RbCaBiBr6 [P312] / r2SCAN+rVV10 / bulk elastic modulus 14 GPa
SrGeP2 [I-42d] / DFT (r2SCAN) / volume per atom 24.3 Å³/atom
LaNiRuB2 [I-4m2] / DFT (r2SCAN) / real part of the relative permittivity at 633 nm 8.8 / optical dielectric constant (imaginary part, 633 nm) 22
YAu2Cd [Fm-3m] / DFT (r2SCAN) / real part of the relative permittivity at 633 nm -13 / optical dielectric constant (imaginary part, 633 nm) 6.4
Rb4La3SbS8 [R-3m] / hybrid DFT (HSE06) / calculated electronic band gap Eg with SOC included 2.83 eV
alpha-calcium pyrophosphate / DFT (r2SCAN) / band gap pressure coefficient 36.5 meV/GPa / calculated ∂Eg/∂(ln V) -2.36 eV / calculated logarithmic volume derivative of the minimum direct bandgap -2.16 eV / K 64.8 GPa
MnNb3O8 [Cm] / r2SCAN+U / heat of formation -2.81 eV/atom
HfTiCAs [P63mc] / DFT (r2SCAN) / electronic DOS at the Fermi energy 0.62 per eV per atom
Cu(O2)F [C2221] / r2SCAN+rVV10 / real part of the relative permittivity at 633 nm -2.8 / optical dielectric constant (imaginary part, 633 nm) 15
SrMgRu2O8 [P-3m1] / DFT (r2SCAN) / DOS effective mass md* of the conduction band 4.9 m0 / NC (300 K) 2.8e+20 cm⁻³ / gap to the next-higher conduction band in the same spin channel 0.03 eV / effective hole mass 7.1 m0 / density-of-states mass md* for holes 9.5 m0 / valence band effective density of states Nv at 300 K 7.4e+20 cm⁻³
MoMnRuAl [F-43m] / DFT (r2SCAN) / net spin moment 0.00 Bohr magnetons per atom
TaRh2Zn [I4/mmm] / DFT (r2SCAN) / D(EF) with spin-orbit interaction 0.29 per eV per atom / E_coh (SOC) 5.53 eV/atom
CsAgTeS3 [P21/c] / r2SCAN+rVV10 / volume per atom 29.0 Å³/atom
Li2PbTiCl8 [P-1] / r2SCAN with spin–orbit coupling / Eg (r2SCAN+SOC) 1.68 eV
YRh4CuSn2 [R-3m] / DFT (r2SCAN) / Sn 5s orbital occupancy per atom 1.3 / mean energy of the filled tin 5s states measured from the Fermi level -8.64 eV / Sn 5p orbital occupancy per atom 2.6 / mean energy of the filled tin 5p states measured from the Fermi level -4.11 eV
GdPS4 [I41/acd] / r2SCAN shifted to the HSE06 gap / ordinary index no at 589 nm (E ⊥ c) 2.43 / refractive index nc at 589 nm 2.49
PbMn3(CO3)4 [R32] / r2SCAN+U shifted to the HSE06 gap / n(0) 1.79 / ε_inf 3.22 / 589 nm refractive index 1.82 / birefringence in the long-wavelength limit 0.194 / optical birefringence at 589 nm 0.208 / reciprocal dispersive power 40
Sr2V3O8(OH) [P21/m] / hybrid DFT (HSE06) / calculated bandgap 3.14 eV
Pd5Pt5Al2 [C2/m] / DFT (r2SCAN) / real part of the relative permittivity at 633 nm -13 / optical dielectric constant (imaginary part, 633 nm) 20
K3Mn2Br5Cl2 [I4/mmm] / r2SCAN+U+rVV10 / Cl 3p orbital occupancy per atom 5.7 / VBM-referenced center of mass of the occupied Cl 3p partial DOS -1.69 eV
C20H15NO3 [P-1] / r2SCAN+rVV10 / N 2p orbital occupancy per atom 3.6 / VBM-referenced center of mass of the occupied N 2p partial DOS -4.27 eV
Sc4SiC2Bi [P-6m2] / DFT (r2SCAN) / average Bader volume per Sc atom 10.7 Å³ / average Bader volume per Si atom 28.3 Å³ / average Bader volume per C atom 18.2 Å³ / average Bader volume per Bi atom 33.5 Å³
LiSr2Ge3 [Fmmm] / DFT (r2SCAN) / ρλ product along the least favorable axis 157 ×10⁻¹⁶ Ω m²
RbAgPaTe3 [Cmcm] / r2SCAN+rVV10 / mean atoms-in-molecules (AIM) charge on Rb 0.80 e / mean atoms-in-molecules (AIM) charge on Ag 0.01 e / mean atoms-in-molecules (AIM) charge on Pa 1.91 e / mean atoms-in-molecules (AIM) charge on Te -0.91 e